- LiFeAs (space group P4/nmm, #129), (100) surface plane, film 5.6 angstroms in thickness: r2SCAN+rVV10 (remark: doubtful) WF 4.17 eV
- ordered InTe0.5Se0.5, (110)-oriented film, film thickness ~9 Å, {100}-oriented with respect to the parent cubic axes, La in place of the outermost In: DFT (PBE) (remark: doubtful: the k-mesh, or the interpolation on it, may be too coarse) WF 3.66 eV
- PtRu2GaAl2 (space group Cmmm, #65), (100) surface plane, film 4.2 angstroms in thickness: DFT (LDA) (remark: doubtful) D(EF) 0.965 states/eV per atom
- LaCI (space group C2/m): PBE+D3(BJ) electronic density of states near the Fermi level (within about 0.2 eV) 0.323 states/eV per atom
- Ba2P (space group R-3m, #166): SevenNet-0 (machine-learned potential) (remark: doubtful: it relaxed to a cell whose proportions differ from the given one's by over 8%) ΔEf -0.99 eV atom⁻¹
- InGa2AlSb4 (space group R3m, #160), (11-20) surface plane, film 11.0 angstroms in thickness: DFT (r2SCAN) electron affinity 4.00 eV
- zinc-blende Si0.5Ge0.5, (110) surface plane, H-terminated 7.9 Å slab: DFT (PBE) ionization potential 4.54 eV
- Pb2Sn2I7Br, atomically thin sheet: DFT (PBE) mixing enthalpy ΔH_mix with respect to PbSnBr4 and PbSnI4 in the same 2D structure 1.313 meV atom⁻¹